Calculated properties

crystal	space group	case	theory	remark	result
Ca2TiO4	Fddd, no. 70	neutral vacancy on the Ti sublattice (V_Ti), pure-element reservoirs, 28-atom supercell	DFT (LDA)	doubtful: it includes the strain energy of another functional's geometry	formation energy 16.12 eV
In2TeSe	R-3m	(11-20) surface, 4.2 Å film	GAM	-	surface formation energy 0.13 J/m^2
BaRu2Ge2	Fddd	(100) surface, 9.5 Å film	DFT-r2SCAN	-	work function Φ 3.77 eV
CuPt4Pd3	Fmmm, no. 69	-	DFT-PBEsol	-	electronic density of states near the Fermi level (within about 0.4 eV) 1.232 states/eV per atom
TaW5	C2/m, no. 12	(100)-oriented surface, 14.3 Å thin film	DFT-HSE06	doubtful	electronic density of states near the Fermi level (within about 0.2 eV) 0.446 states/eV per atom
SrIr2Si2	I4/mmm, no. 139	(100)-oriented surface, 16.4 Å thin film	DFT-r2SCAN	-	electronic density of states near the Fermi level (within about 0.2 eV) 0.437 states/eV per atom
In2NP	P3m1, no. 156	neutral interstitial H (H_i), pure-element reservoirs, 32-atom supercell	DFT-PBEsol	-	formation energy -0.12 eV
Ni2AuSn4	R-3m	-	PET-OMat-S (machine-learned potential)	-	mean atomic volume 20.3 Å3/atom
YNiSi	I41md	Cu substituting for Ni, 1 in 10	DFT-HSE06	-	ΔE_sub 0.49 eV
ZrNb2MoS8	P3m1, no. 156	neutral vacancy on the S sublattice (V_S) (site 6 of 8), 36 atoms/cell	rVV10	doubtful: the cells may differ in a second way, such as a distortion that only some of them made, so their differences needn't come from the stated change	electronic density of states near the Fermi level (within about 0.4 eV) 0.537 states/eV per atom; spin polarization near the Fermi level 3.68 %
Ti2Nb3N5	I4/mmm, no. 139	(110)-oriented surface, 4.3 Å thin film	DFT-HSE06	-	work function Φ 2.55 eV
CsCl-type CaPd	-	-	DFT-HSE06	-	calculated VBM–CBM gap 0.00 eV
RbGaPH	P3m1	neutral Rb vacancy, 36-atom cell, from the pure elements	AM05	doubtful: it includes the strain energy of another functional's geometry	formation energy 2.22 eV
2H-MoTe2	P63/mmc	Ti substituting for Mo, 1 in 8	DFT (LDA)	doubtful: it includes the strain energy of another functional's geometry	ΔE_sub -0.74 eV
Ru3Co3Ge2Si4	Amm2	-	DFT-PBEsol	-	electronic density of states near the Fermi level (within about 0.4 eV) 0.554 states/eV per atom; spin polarization near the Fermi level 1.39 %; largest local spin magnetic moment μ_spin 0.694 μB
In3GaAs3Sb	P1	neutral As interstitial, 32-atom cell	DFT (LDA)	-	net magnetic moment of the simulation cell (spin only) 0.944 μB; largest local spin magnetic moment μ_spin 0.334 μB
Sc6Te3SeS2	C2/m, no. 12	neutral Sc-on-Te antisite (Sc_Te) (site 2 of 2), 36 atoms/cell	vdW-DF2	-	electronic density of states near the Fermi level (within about 0.4 eV) 0.668 states/eV per atom
MnFe2Ni	I4/mmm, no. 139	(100)-oriented surface, 5.2 Å thin film	DFT-HSE06	-	net magnetic moment μ 2.75 μ_B/atom
Ti5Ru6As	-	(001) slab, roughly 13 angstroms thick, using the ordered phase's crystallographic axes	HSE12s	-	work function Φ 4.68 eV
HfTiCu3	P4/nmm, no. 129	(100)-oriented surface, 4.8 Å thin film	DFT (LDA)	-	electronic density of states near the Fermi level (within about 0.2 eV) 0.997 states/eV per atom
Ba3Cr2S6	R-3c, no. 167	La incorporated on the Ba sublattice (La_Ba), 1 out of 12	DFT-PBEsol	not the ground state	ΔE_sub -0.23 eV
Y3Ru2In	P4/mmm, no. 123	(101)-oriented surface, 9.8 Å thin film	optB86b-vdW	-	work function Φ 3.76 eV
L12 TiCo3	Pm-3m	Ta substituting for Ti, 1 in 8	vdW-DF-cx	-	electronic density of states near the Fermi level (within about 0.4 eV) 1.350 states/eV per atom; spin polarization near the Fermi level -32.60 %; net magnetic moment of the simulation cell (spin only) 14.59 μB; largest local spin magnetic moment μ_spin 0.773 μB
CaLa2SnN	P2/m, no. 10	C incorporated on the N sublattice (C_N), 1 out of 6	r2SCAN+D3(BJ)-ATM	-	electronic density of states near the Fermi level (within about 0.4 eV) 0.406 states/eV per atom
Ba4SbBr5	C2/m, no. 12	-	DFT-PBEsol	-	calculated smallest valence-to-conduction band gap at the same k-point 1.632 eV
Sc6SiSe3S2	C2/m, no. 12	(010)-oriented surface, 16.8 Å thin film	r2SCAN+SOC	doubtful: it includes the strain energy of another functional's geometry	surface formation energy 1.02 J/m^2
CaYSeS	R3m, no. 160	-	r2SCAN+rVV10	-	calculated VBM–CBM gap 0.00 eV
infinite-layer SrCuO2	P4/mmm, no. 123	Ce incorporated on the Sr sublattice (Ce_Sr), 1 out of 8	DFT-HSE06	doubtful: it includes the strain energy of another functional's geometry	ΔE_sub -4.05 eV
MnFeSn4	I422, no. 97	(100)-oriented surface, 9.7 Å thin film	DFT-PBEsol	-	surface formation energy 1.20 J/m^2
Pt4S3Se4Te	Cm, no. 8	neutral vacancy on the Se sublattice (V_Se) (site 1 of 4), 24 atoms/cell	rVV10	doubtful: it relaxed to a cell whose proportions differ from the given one's by over 8%	electronic density of states near the Fermi level (within about 0.4 eV) 0.317 states/eV per atom
CaCoSi	P4/nmm, no. 129	(100)-oriented surface, 17.4 Å thin film	DFT-r2SCAN	-	surface formation energy 1.41 J/m^2
LaSn2Sb	P4/mmm, no. 123	Cd incorporated on the Sb sublattice (Cd_Sb), 1 out of 8	r2SCAN+D3(BJ)	-	electronic density of states near the Fermi level (within about 0.4 eV) 0.556 states/eV per atom